When CrFe2CoNi8 (P4/mmm) is calculated with MACE-MPA-0 (machine-learned potential), the formation energy per atom is 0.0 eV/atom. When PbTiO<sub>2</sub>S (No. 123) (P = 2.5 GPa) is calculated with DFT-PBEsol, the unit-cell edge length a is 3.909 angstrom, the c is 4.846 angstrom, the crystal density is 7.155 g/cc, the mean NN distance is 2.210 angstrom, the minimum distance from S to its nearest neighbors is 2.423 angstrom and the longest S–X distance (X = first-shell neighbor) is 2.423 angstrom. When Ti<sub>3</sub>CoPd<sub>2</sub>Ge<sub>3</sub> (No. 38) (sheared by +0.75% between the [010] and [001] axes) is calculated with DFT-PBE, the electronic DOS in a window of about ±0.2 eV centered on the Fermi energy is 0.778 states/eV per atom, the E(ε) − E(0) is 0.186 meV per atom and the shear stress σ<sub>s</sub> is 0.533 GPa. When MgSiO3 (R3c) (-2.4% uniaxial strain along [1-100]) is calculated with DFT-PBEsol, the computed minimum direct band gap is 5.597 eV. Experimentally, unstrained MgSiO3 (enstatite, Pbca) has a band gap of 8.8 eV (300 K, normal-incidence specular reflectance). When Ga2AlSb3 (I-4m2) is calculated with GW (G₀W₀@PBE), the computed bandgap is 0.8 eV. When WCrP<sub>2</sub>Cl<sub>2</sub> (No. 187) (P = 1.5 GPa) is calculated with DFT (LDA), the electronic DOS in a window of about ±0.2 eV centered on the Fermi energy is 0.808 states/eV per atom. When HgCd<sub>5</sub>Te<sub>6</sub> (No. 8) is calculated with DFT-r2SCAN, the electron band mass is 0.07 m_0. We ran r2SCAN+D3(BJ)-ATM on AgCd2CCl (Imma) (Ima2 order) and found that its electron band mass is 0.25 m_0. When cubic barium tin oxide (No. 221) (under uniaxial strain of +1.5% in the [110] direction, other dimensions fixed) is calculated with PET-OMat-S (machine-learned potential) (remark: without LO-TO splitting), the highest Γ-point phonon frequency is 562 1/cm. Experimentally, BaSnO3 (cubic perovskite, Pm-3m) has a highest zone-centre phonon of 723 cm⁻¹ (single crystal, LO3 mode, flux-grown, far-IR spectroscopy). When niobium iron antimonide half-Heusler (sheared by +4.5% between the [001] and [110] axes) is calculated with DFT-r2SCAN, the lowest zone-center optical phonon frequency (negative if imaginary) is 206.0 1/cm. We ran DFT-PBEsol on SnWO<sub>5</sub> (No. 107) (in the unit cell of TiWO<sub>5</sub>) (remark: doubtful) and found that its electron band mass is 1.11 m_0. When TiNbGe<sub>2</sub>Si<sub>2</sub> (No. 5) is calculated with optB88-vdW, the electronic DOS in a window of about ±0.2 eV centered on the Fermi energy is 0.347 states/eV per atom.